Simulation summary

A loss peak (mostly the C-H stretch of CH3 bonded to N; the lower in wavenumber of 2 such) in the infrared difference spectrum (after less before, reacting groups only, field normal to the surface, 20 cm-1 line width) of the step NMe2* + H* → HNMe2 (earlier: HNMe2 dissociates at a bond to H) on bare Mo(110) (1.1 nm² cell) was studied in r2SCAN+rVV10 (remark: such values missed their lab check in r2SCAN+rVV10; the product may have lower forms), where its harmonic wavenumber equals 2871 1/cm.
Within r2SCAN+rVV10, the band of the O-H stretch of OH bonded to Hf (the highest in wavenumber of 3 such; one mode per cell) at the reacting site before the step Hf-O-H* + SiMe3(NMe2) → Hf-O-SiMe3* + HNMe2 (earlier: HfCl4 binds at O-H and loses Cl as HCl, then H2O replaces the grafted group's Cl with OH, releasing HCl (three times)) on hydroxylated α-cristobalite SiO2(101) (single silanols, 4.9 OH/nm²) (cell area 1.6 nm²) (remark: such values missed their lab check in r2SCAN+rVV10) is found to have a harmonic wavenumber of 3928 1/cm, an anharmonic vibrational frequency in the Morse approximation of 3743 1/cm and a harmonic wavenumber after deuteration (H → D) of 2864 1/cm.
Within PBEsol, the band of the bend of OH bonded to two Al (mixed with the Al-O stretch of OH bonded to two Al; the 3rd highest in wavenumber of 3 such; one mode per cell) at the reacting site after the step Ru(chd)(CO)3 → Ru(chd)(CO)2* + CO (chd = 1,3-cyclohexadiene) on OH-terminated α-Al2O3(0001) with 15.3 bridging OH nm⁻² (cell area 1.4 nm²) (remark: such values missed their lab check in r2SCAN+rVV10; the product may have lower forms; less sure, as it couples to atoms that were held) is found to have a harmonic wavenumber of 651 1/cm.
The band of the bend of SiH bonded to three Si (4 modes per cell) at the reacting site after the step SiHCl3(g) → SiHCl2* + Cl* (at two bonded surface atoms (bare Ge and bare Ge)) on H/Si(110) (H-capped everywhere but the reacting site) (cell area 1.3 nm²) was studied in r2SCAN+rVV10 (remark: the product may have lower forms), where its harmonic vibrational frequency (intensity-weighted average) equals 624 1/cm and its harmonic wavenumber after deuteration (H → D) equals 465 1/cm.
Within r2SCAN+rVV10, the band of the bend of OH bonded to two Hf (the lower in wavenumber of 2 such; one mode per cell) at the reacting site before the step O-H* + Ru(EtCp)(dmpd) → O-Ru(EtCp)* + Hdmpd (dmpd = 2,4-dimethylpentadienyl) on hydroxylated monoclinic HfO2(-111), with 2.3 terminal OH and 2.3 bridging OH per nm² (1.3 nm² cell) (remark: such values missed their lab check in r2SCAN+rVV10) is found to have a harmonic wavenumber of 944 1/cm and a harmonic wavenumber after deuteration (H → D) of 691 1/cm.
Si_Al-Si_Al in zinc-blende AlAs (charge 0, Cs symmetry, local vibrational mode: the 3rd highest of 6 found about its light atoms, mostly of atoms other than the defect's Si and Si, in a phonon gap) was studied in r2SCAN (remark: its lab check passed, but had no case like this; the defect has a further local mode, which wasn't calculated), where its harmonic wavenumber equals 317 1/cm, its harmonic vibrational frequency (64-site supercell, single k-point) equals 316 1/cm and its harmonic vibrational frequency ω after ²⁸Si-to-³⁰Si isotopic substitution of the defect's two Si atoms equals 316 1/cm.
Within r2SCAN+rVV10, the band of the symmetric Ru-O stretch of O bonded to three Ru and Ti (the higher in wavenumber of 2 such; one mode per cell) at the reacting site after the step TiCl4 → TiCl3* + Cl* on Ru(0001) with hcp-site O at one-quarter-monolayer coverage in a (2×2) arrangement (cell area 1.0 nm²) (remark: such values missed their lab check in r2SCAN+rVV10; the product may have lower forms) is found to have a harmonic wavenumber of 377 1/cm.
The band of the twist of NH2 bonded to N and Rh (mixed with the rock of NH2 bonded to N and Rh; one mode per cell) at the reacting site after the step N2H4 → NHNH2* + H* (N2H4 dissociates at a bond to H) on bare Rh(111) surface (cell area 1.0 nm²) was studied in rev-vdW-DF2 (remark: such values missed their lab check in r2SCAN+rVV10; the product may have lower forms), where its harmonic wavenumber equals 1183 1/cm.
The band of the O-H stretch of hydrogen-bonded OH bonded to three Mg (the lower in wavenumber of 2 such; one mode per cell) at the reacting site after the step O-H* + Hf(NMe2)4 → O-Hf(NMe2)3* + HNMe2 on hydroxylated MgO(111), with 13.1 bridging OH per nm² (0.9 nm² cell) was studied in r2SCAN+rVV10 (remark: such values missed their lab check in r2SCAN+rVV10; the product may have lower forms), where its harmonic wavenumber equals 3447 1/cm and its harmonic wavenumber after deuteration (H → D) equals 2514 1/cm.
Within r2SCAN, Va_O-H_i in zircon-type ZrSiO4 (charge -3, C1 symmetry, local vibrational mode: the highest of 3, mainly a stretch of Zr-H) is found to have a harmonic wavenumber of 1656 1/cm and a harmonic wavenumber with deuterium substituted for the hydrogen atom of the defect of 1181 1/cm.
The band of the bend of GeH bonded to three Ge (10 modes per cell) at the reacting site before the step Ge-H* + MoO2Cl2 → Ge-MoO2Cl* + HCl on H–Ge(111) (one Ge–H bond per surface Ge) (cell area 1.2 nm²) was studied in rev-vdW-DF2, where its harmonic vibrational frequency (intensity-weighted average) equals 533 1/cm.
Within RPBE at r2SCAN's lattice, Ge_Al-H_i in wurtzite AlN (P6_3mc) (charge 0, Cs symmetry, local vibrational mode: the 2nd highest of 3) is found to have a harmonic wavenumber of 1569 1/cm.
Within r2SCAN+rVV10, the band of the symmetric C-H stretch of CH3 bonded to Si (one mode per cell) at the reacting site after the step SiH3CH3(g) → SiH2CH3* + H* (at the two atoms of one dimer (bare Si and bare Si)) on clean Si0.5Ge0.5(001)-2×1 (2.5 nm² cell) (remark: the product may have lower forms) is found to have a harmonic wavenumber of 3017 1/cm, an anharmonic vibrational frequency in the Morse approximation of 2890 1/cm and a harmonic wavenumber after deuteration (H → D) of 2166 1/cm.
Within r2SCAN, N_O-Sr_Hf in HfZrO4 (Pc) (polar orthorhombic phase, Hf and Zr in alternate (001) planes, charge +1, at a 3-fold site of O, C1 symmetry, local vibrational mode: the only one) (remark: its lab check passed, but had no case like this) is found to have a harmonic wavenumber of 915 1/cm, a harmonic frequency ω with nitrogen-15 substituted for the defect's nitrogen-14 atom of 898 1/cm and an ω_harm (¹⁶O→¹⁸O, one O at 1.47 Å from defect N) of 901 1/cm.
Within RPBE at r2SCAN's lattice, Al_Zn-Va_Zn in ZnTe (F-43m) (charge -1, Cs symmetry, local vibrational mode: the highest of 3, mainly a stretch of Te-Al) is found to have a harmonic vibrational frequency (64-site supercell, single k-point) of 327 1/cm.
Hf_Al-H_i in rhombohedral LaAlO3 (R-3c) (charge +1, C1 symmetry, local vibrational mode: the 3rd highest of 4) was studied in PBEsol at r2SCAN's lattice (remark: its lab check passed, but had no case like this; may depend on the cell's size and k-points), where its harmonic wavenumber equals 831 1/cm.
Cl_Se-O_Se in 2H-WSe2 (2H polytype, at the measured lattice, charge +1, C3v symmetry, local vibrational mode: the highest of 4) was studied in PBEsol, where its harmonic wavenumber equals 511 1/cm.
The band of the bend of NH bonded to two Si (2 modes per cell) at the reacting site before the step N-H* + SiHCl3 → N-SiHCl2* + HCl on β-Si3N4(0001) covered with NH2 (6.0 nm⁻²) and NH (6.0 nm⁻²) (cell area 1.5 nm²) was studied in r2SCAN+rVV10 (remark: such values missed their lab check in r2SCAN+rVV10), where its harmonic vibrational frequency (intensity-weighted average) equals 1210 1/cm and its harmonic wavenumber after deuteration (H → D) equals 1015 1/cm.
Within r2SCAN, In_Ga-Mg_Ga in hexagonal GaN (charge -1, Cs symmetry, local vibrational mode: the 2nd highest of 3, in a phonon gap) (remark: its lab check passed, but had no case like this) is found to have a harmonic wavenumber of 370 1/cm and a harmonic vibrational wavenumber after ²⁴Mg → ²⁶Mg substitution of the defect Mg atom of 364 1/cm.
The band of the O-H stretch of hydrogen-bonded OH bonded to three Ti (the lower in wavenumber of 2 such; one mode per cell) at the reacting site after the step O-H* + MoO2Cl2 → O-MoO2Cl* + HCl on TiN(111):O (full layer at next-N sites) with H on 1 in 3 O (cell area 0.9 nm²) was studied in r2SCAN+rVV10 (remark: such values missed their lab check in r2SCAN+rVV10; an idealized termination; the product may have lower forms), where its harmonic wavenumber equals 3431 1/cm and its harmonic wavenumber after deuteration (H → D) equals 2499 1/cm.
Within r2SCAN, N_O-Si_Ga in monoclinic Ga2O3 (charge 0, at a 4-fold site of O and a 4-fold site of Ga, Cs symmetry, local vibrational mode: the 4th highest of 4) (remark: its lab check passed, but had no case like this; may lie within the host's longitudinal optical band) is found to have a harmonic wavenumber of 818 1/cm and a harmonic frequency ω with nitrogen-15 substituted for the defect's nitrogen-14 atom of 817 1/cm.
S_Zn in zinc-blende ZnS (F-43m) (charge +2, Cs symmetry, further mode above the host's phonon bands: the 6th highest of 7 calculated, largest on an S with 4 Zn as neighbours) was studied in r2SCAN (remark: the structure may be metastable in r2SCAN; the ground state's spin is unsure; the defect has a further local mode, which wasn't calculated), where its harmonic wavenumber equals 366 1/cm.
C_Si-N_C in 4H-SiC (4H polytype, charge 0, Cs symmetry, local vibrational mode: the 3rd highest of 3, mostly of atoms other than the defect's C and N, in a phonon gap) was studied in PBEsol at r2SCAN's lattice (remark: its lab check passed, but had no case like this), where its harmonic wavenumber equals 692 1/cm.
Within r2SCAN+rVV10, the band of the W-F stretch of F bonded to W (the higher in wavenumber of 2 such; one mode per cell) at the reacting site after the step O-H* + O-WF5* → (O)2WF4* + HF (earlier: WF6 binds at O-H and loses F as HF) on amorphous InGaZnO4 with 6.9 OH/nm² (cell area 1.2 nm²) (remark: such values missed their lab check in r2SCAN+rVV10; one small patch, and a learned potential made the glass; the product may have lower forms) is found to have a harmonic wavenumber of 692 1/cm and a harmonic wavenumber after deuteration (H → D) of 688 1/cm.